1. L12 Ni<sub>3</sub>Pt: MACE-MPA-0 (machine-learned potential) bulk modulus K 213 GPa
2. trigonal Al<sub>2</sub>InGa<sub>3</sub>N<sub>6</sub> in P31m: PET-OMat-S (machine-learned potential) bulk modulus K 166 GPa
3. tetragonal WO<sub>3</sub> in P4/nmm: GGA-PBEsol bulk modulus K 188 GPa [measured: WO3 (P21/c): bulk modulus = 27 GPa]
4. hexagonal RbSr<sub>2</sub>AsI<sub>2</sub> in P-6m2: PET-MAD-S 1.6 (machine-learned potential) bulk modulus K 22 GPa
5. orthorhombic W<sub>2</sub>MoSi<sub>6</sub> in C222: MACE-MPA-0 (machine-learned potential) bulk modulus K 303 GPa
6. tetragonal Y<sub>4</sub>AlN<sub>5</sub> in I4/mmm: SevenNet-0 (machine-learned potential) bulk modulus K 161 GPa
7. rock-salt NbC in Fm-3m: GGA-PBEsol bulk modulus K 321 GPa [measured: bulk modulus = 296 GPa]
8. orthorhombic Y<sub>2</sub>AlN<sub>3</sub> in Immm: SevenNet-l3i5+D3(BJ) (machine-learned potential) bulk modulus K 169 GPa
9. cubic MoNi<sub>2</sub>Al in Fm-3m: LDA bulk modulus K 232 GPa
10. 4H-Ge: LDA bulk modulus K 73 GPa [measured: Ge (Fd-3m): bulk modulus = 77.2 GPa (isothermal)]
11. body-centered cubic Mo: optB86b-vdW bulk modulus K 272 GPa [measured: bulk modulus = 272.5 GPa (bcc)]
12. orthorhombic In<sub>2</sub>GaP<sub>3</sub> in Imm2: LDA bulk modulus K 76 GPa
13. rhombohedral Ga<sub>3</sub>Al<sub>2</sub>P<sub>3</sub>Bi<sub>2</sub> in R3m: MACE-MPA-0 (machine-learned potential) bulk modulus K 54 GPa
14. trigonal YNdO<sub>3</sub> in P3m1: MACE-MPA-0 (machine-learned potential) bulk modulus K 130 GPa
15. monoclinic CuCd<sub>2</sub>Al in Pm: MACE-MPA-0 (machine-learned potential) bulk modulus K 58 GPa
16. fcc Al: GGA-PBEsol bulk modulus K 83 GPa [measured: bulk modulus = 70 GPa (approximate)]
17. body-centered cubic Nb, at 2 GPa: r²SCAN bulk modulus K 187 GPa [measured: Nb (Im-3m) at ambient pressure: bulk modulus = 170 GPa (polycrystal, 293 K)]
18. trigonal GaAlAs<sub>2</sub> in P3m1: r2SCAN+D4 bulk modulus K 77 GPa
19. trigonal Hf<sub>4</sub>Al<sub>2</sub>CN in P-3m1: PET-MAD-S 1.6 (machine-learned potential) bulk modulus K 141 GPa
20. monoclinic In<sub>4</sub>GaAlAs<sub>6</sub> in Cm: MACE-MPA-0 (machine-learned potential) bulk modulus K 56 GPa
21. MoSeTe in P-6m2: LDA bulk modulus K 51 GPa
22. monoclinic NiAl<sub>5</sub> in C2/m: EAM (force field) bulk modulus K 99 GPa
23. cubic TiNi<sub>3</sub> in Pm-3m, lattice parameters set to TiPt<sub>3</sub> values: EAM (force field) bulk modulus K 66 GPa
24. PdCoGe2 in Pmn21: MACE-MPA-0 (machine-learned potential) bulk modulus K 132 GPa